We ran r2SCAN on HfSc₄N₄ [I4/m] and found that its resistivity times mean free path along worst axis is 27.1 ×10⁻¹⁶ Ω m².
When MnCo₃N₄ [I-42m] is calculated with r2SCAN, the interband ε2 (3 eV) is 14 and the interband ε2 (5 eV) is 5.3.
When C₁₁H₈Cl₂N₂OS [P-1] is calculated with r2SCAN+rVV10, the elastic constant (C11) is 18.7 GPa, the elastic constant (C12) is 6.2 GPa, the elastic constant (C13) is 10.3 GPa, the elastic constant (C22) is 26.8 GPa, the elastic constant (C23) is 12.4 GPa and the elastic constant (C33) is 16.6 GPa.
We ran r2SCAN on AuAgSr₂P₂ [P-6m2] and found that its electrons per atom (filled shells, Ag 4d) is 9.8, its band centre from the Fermi level (filled shells, Ag 4d) is -5.73 eV, its electrons per atom (filled shells, Au 5d) is 9.7, its band centre from the Fermi level (filled shells, Au 5d) is -5.53 eV, its electrons per atom (filled shells, P 3p) is 4.6 and its band centre from the Fermi level (filled shells, P 3p) is -3.24 eV.
When SnPdY₂ [P2₁/m] is calculated with r2SCAN, the elastic constant (C44) is 52.7 GPa, the elastic constant (C55) is 32.6 GPa, the elastic constant (C66) is 55.0 GPa, the elastic constant (C15) is 9.0 GPa, the elastic constant (C25) is -2.7 GPa and the elastic constant (C35) is -6.7 GPa.
When Sr2PdSn2 [C2/m] is calculated with r2SCAN, the reflectance (450 nm) is 46 %, the reflectance (550 nm) is 46 %, the reflectance (633 nm) is 46 % and the reflectance (650 nm) is 45 %.
We ran r2SCAN+rVV10 on AgAlCr4Te8 [F-43m] and found that its field gradient Vzz (Ag) is 0.00 ×10²¹ V/m², its field gradient Vzz (Al) is 0.00 ×10²¹ V/m², its field gradient Vzz (Cr) is -1.03 ×10²¹ V/m², its field gradient's asymmetry (Cr) is 0.00, its quadrupole coupling size (Cr) is 3.75 MHz and its highest NQR line (Cr) is 1.88 MHz.
We ran r2SCAN on Al₂Ag₂MgSr [P-3m1] and found that its interband ε2 (3 eV) is 11 and its interband ε2 (5 eV) is 3.2.
When Na₂OsO₇ [P2₁] is calculated with r2SCAN, the mean Bader basin volume (Na) is 9.0 Å³, the mean Bader basin volume (Os) is 10.9 Å³ and the mean Bader basin volume (O) is 17.5 Å³.
When Cr₂AsN [Pmmn] is calculated with r2SCAN, the field gradient Vzz (Cr) is -1.76 ×10²¹ V/m², the field gradient's asymmetry (Cr) is 0.96, the quadrupole coupling size (Cr) is 6.39 MHz, the highest NQR line (Cr) is 3.66 MHz, the field gradient Vzz (As) is -4.10 ×10²¹ V/m² and the field gradient's asymmetry (As) is 0.53.
We ran r2SCAN+U on CeNaO₂ [I4₁/amd] and found that its volume is 15.7 Å³ per atom.
We ran r2SCAN on Zn₆TiHf₂ [P6/mmm] and found that its shear modulus is 76.9 GPa, its Young's modulus is 189 GPa, its Poisson ratio is 0.23, its density is 9.17 g/cm³, its hydrostatic bulk modulus is 117 GPa and its universal anisotropy index is 0.19.